Sn2Si3Ge5 (Imm2, #44) was studied in GLLB-SC, where its hole mass (harmonic mean over directions) equals 0.091 m_e.

B2 common salt was studied in PW91, where its hole mass (harmonic mean over directions) equals 1.287 m_e.

A 2D sheet of Sc2Ge2Se5 was studied in PBE (remark: doubtful), where its hole mass (harmonic mean over directions) equals 0.475 m_e.

Within PBE+D3(BJ), CdZnSSe (Pmm2, #25) (at 0.5 gigapascals) is found to have a hole mass (harmonic mean over directions) of 0.252 m_e.

Within PBE, Na2H2OS (Pm, #6) (remark: doubtful) is found to have a hole mass (harmonic mean over directions) of 1.281 m_e.

Within r2SCAN, Ba2SrSi6N2O12 (P3) is found to have a hole mass (harmonic mean over directions) of 2.081 m_e.

Within LDA, cinnabar-type mercury monoxide is found to have a hole mass (harmonic mean over directions) of 0.978 m_e.

Pb3Zn2S3Se2 (R3m, #160) (same cell size and shape as Cd3Zn2S3Se2) was studied in LDA (remark: doubtful: a control may not isolate what it is meant to, or may not be quite as described), where its hole mass (harmonic mean over directions) equals 0.626 m_e.

Within LAK, Rb2CsScF6 (I4/m, #87) (biaxially strained by -1.2% in the (110) plane) (remark: doubtful) is found to have a hole mass (harmonic mean over directions) of 3.472 m_e.

Within TPSS, YSc2GaN4 (R-3m, #166) is found to have a hole mass (harmonic mean over directions) of 0.575 m_e.

MgCdW2O8 (P2, #3) was studied in PBE (remark: doubtful), where its hole mass (harmonic mean over directions) equals 2.332 m_e.

Within r2SCAN+rVV10, Mg2Ti3O8 (P6_3mc, #186) (remark: doubtful) is found to have a hole mass (harmonic mean over directions) of 3.944 m_e.

Within PBEsol, K3Na3Cu6As4 (Cm, #8) (biaxially strained by -2.25% in the (001) plane) is found to have a hole mass (harmonic mean over directions) of 0.458 m_e, an energy relative to the unstrained cell of 2.719 meV/atom and a mean in-plane stress, positive in tension of -0.867 GPa.

Within PBE, calcite calcium carbonate (R-3c, #167) (biaxially strained by -0.8% in the (0001) plane) is found to have a hole mass (harmonic mean over directions) of 2.442 m_e.

Within PBE, CsLuC2O6 (C2/c, #15) (-2% uniaxial deformation along [100]) (remark: doubtful) is found to have a hole mass (harmonic mean over directions) of 3.008 m_e.

Within PBEsol, Sc2InGaO6 (P-3m1, #164) is found to have a hole mass (harmonic mean over directions) of 0.692 m_e.